At the DFT-LDA level, a substitutional Pt impurity at the Co site (PtCo) (next to 6 Al and 6 Co) in Co₂Cu₅Al₅ (P3m1) (25% Pt-doped) shows a density of states within about 0.4 eV of the Fermi level of 0.523 states/eV per atom, a spin polarisation near the Fermi level of -16.22 %, a net spin moment of the cell of 1.884 μB and a largest spin moment on one atom of 0.735 μB. At the DFT (PBEsol) level, FrLuSe₂(112̄0) (R3̄m) (8.2 Å thick) shows a surface energy of 0.4 J/m2. At the r2SCAN+rVV10 level, a substitutional Si impurity at the Al site (SiAl) (12-fold site) in G-phase Ti₆Ni₇Al₁₆ (1 out of 16) shows a substitution energy of -0.4 eV. According to SCAN+rVV10, Zr₂Ti₃Al (P6̄2c) has a density of states within about 0.4 eV of the Fermi level of 1.159 states/eV per atom.